HgZnAg₈Ca₂ (P-6m2, No. 187) (cell parameters taken from Sr₂Ag₈ZnHg) was studied in DFT-PBEsol, where its lowest optical phonon at the zone centre (negative if imaginary) equals 31.64 cm⁻¹. CuGa3Sb2Se2 (P-4m2) was studied in DFT (r2SCAN), where its lowest optical phonon at the zone centre (negative if imaginary) equals 49.81 cm⁻¹. Within DFT-PBEsol, B4P3Sb (P3m1) (+1% uniaxial strain along [1-100], other dimensions held) is found to have a lowest optical phonon at the zone centre (negative if imaginary) of 104.1 cm⁻¹. MgAs2O6 (P-31m) (-2.4% uniaxial strain along [11-20]) was studied in SevenNet-l3i5 (machine-learned potential), where its lowest optical phonon at the zone centre (negative if imaginary) equals 169.4 cm⁻¹. Sn₂CdZnSb₄ (I-4, No. 82) was studied in DFT-PBEsol, where its lowest optical phonon at the zone centre (negative if imaginary) equals 36.92 cm⁻¹. Within PET-OMat-S (machine-learned potential), ZnBe₃Se₄ (Amm2, No. 38) is found to have a lowest optical phonon at the zone centre (negative if imaginary) of 70.66 cm⁻¹. Within optPBE-vdW, Al₂La₂TeSe₃ (Pm, No. 6) is found to have a lowest optical phonon at the zone centre (negative if imaginary) of 76.23 cm⁻¹. Within HSE06+D3(BJ), 1T-TiS2 (P-3m1) (+2% uniaxial strain along [11-20]) is found to have a lowest optical phonon at the zone centre (negative if imaginary) of 147.7 cm⁻¹. Within DFT (r2SCAN), FeLaRa₂O₆ (Fm-3m, No. 225) (remark: not the ground state) is found to have a lowest optical phonon at the zone centre (negative if imaginary) of 88.01 cm⁻¹. TlNb₂ (I4/mmm, No. 139) was studied in MACE-MPA-0 (machine-learned potential), where its lowest optical phonon at the zone centre (negative if imaginary) equals 103.9 cm⁻¹. CdAlSiN3 (P21) (-1.5% biaxial strain in the (100) plane) was studied in hybrid DFT (HSE06), where its lowest optical phonon at the zone centre (negative if imaginary) equals 117.8 cm⁻¹. Within DFT-PBEsol, Pt₂W (Immm, No. 71) (+3% (001) biaxial strain, out-of-plane dimension fixed) is found to have a lowest optical phonon at the zone centre (negative if imaginary) of 93.78 cm⁻¹. Within Tersoff (force field), Ge₃Si₇ (Imm2, No. 44) is found to have a lowest optical phonon at the zone centre (negative if imaginary) of 104.3 cm⁻¹. BiCa₄S₂I (I4/mmm, No. 139) was studied in DFT (LDA), where its lowest optical phonon at the zone centre (negative if imaginary) equals 55.67 cm⁻¹. Al₂ZnW (I-4m2, No. 119) ((001) in-plane biaxial strain of -2%) was studied in PET-OMat-S (machine-learned potential), where its lowest optical phonon at the zone centre (negative if imaginary) equals 137.2 cm⁻¹. Ir₂Mo (Cmcm, No. 63) was studied in MACE-MPA-0 (machine-learned potential), where its lowest optical phonon at the zone centre (negative if imaginary) equals 90.46 cm⁻¹. Within hybrid DFT (HSE06), Fe₂CrCSn (P4/mmm, No. 123) (remark: doubtful) is found to have a lowest optical phonon at the zone centre (negative if imaginary) of 125.6 cm⁻¹. Within DFT-PBEsol, GaCu₂BTe₄ (I-4, No. 82) (+1% uniaxial strain parallel to [100]) is found to have a lowest optical phonon at the zone centre (negative if imaginary) of 58.81 cm⁻¹. Within PET-OMat-S (machine-learned potential), Al₃CuRu₂ (Amm2, No. 38) (remark: doubtful: it relaxed to a cell whose proportions differ from the given one's by over 8%) is found to have a lowest optical phonon at the zone centre (negative if imaginary) of 115.3 cm⁻¹. PdTa (P4/mmm, No. 123) was studied in AM05, where its lowest optical phonon at the zone centre (negative if imaginary) equals 132.5 cm⁻¹. Within DFT (r2SCAN), CdCs₂Cl₃I (I4mm, No. 107) is found to have a lowest optical phonon at the zone centre (negative if imaginary) of 35.46 cm⁻¹, a mean electronic relative permittivity of 2.923, a long-wavelength refractive index (mean over directions) of 1.710 and a birefringence (extraordinary less ordinary index) of -0.003. Within DFT-PBEsol, SnPb₄Se₃Te₂ (R3m, No. 160) is found to have a lowest optical phonon at the zone centre (negative if imaginary) of 27.67 cm⁻¹. Within hybrid DFT (HSE06), SnCu₃ (P6₃/mmc, No. 194) ((0001) in-plane biaxial strain of +2%) is found to have a lowest optical phonon at the zone centre (negative if imaginary) of 78.53 cm⁻¹. VPt (P4/mmm) (+4.5% biaxial strain in the (100) plane, other dimensions held) was studied in PET-OMat-S (machine-learned potential), where its lowest optical phonon at the zone centre (negative if imaginary) equals 119.3 cm⁻¹.